La6In3PSe2 [C2/m] by r²SCAN => In-site bond length averaged over the 6 nearest neighbours 3.275 Å
YInN2 [C2/m] by r²SCAN => In-site bond length averaged over the 6 nearest neighbours 2.383 Å
Ca2IrInO6 [C2/m] by r²SCAN => In-site bond length averaged over the 6 nearest neighbours 2.147 Å
BiAs2InSe2Te4 [Pm] by r²SCAN+rVV10 => In-site bond length averaged over the 6 nearest neighbours 3.035 Å
In4Sb2Se9 [Cm] by r²SCAN+D3(BJ) => In-site bond length averaged over the 6 nearest neighbours 2.795 Å
In4SSeTe4 [Cm] by r²SCAN+D3(BJ) => In-site bond length averaged over the 6 nearest neighbours 2.965 Å
Ca2InAgTe4 [P2/m] by r²SCAN => In-site bond length averaged over the 6 nearest neighbours 3.037 Å
MgIn2HfN4 [P2/m] by r²SCAN => In-site bond length averaged over the 6 nearest neighbours 2.323 Å
In2Sb2S3Te3 [P2/m] by r²SCAN+D3(BJ) => In-site bond length averaged over the 6 nearest neighbours 2.829 Å
In2Sb2Se3Te3 [P2/m] by r²SCAN+D3(BJ) => In-site bond length averaged over the 6 nearest neighbours 2.962 Å
Ba2LuInAu2Te6 [C2/m] by GGA-PBEsol => In-site bond length averaged over the 6 nearest neighbours 2.987 Å
In2O3 [C2/m] by r²SCAN => In-site bond length averaged over the 6 nearest neighbours 2.222 Å
ordered In2S0.5Te2.5 [C2/m] by GGA-PBEsol => In-site bond length averaged over the 6 nearest neighbours 2.929 Å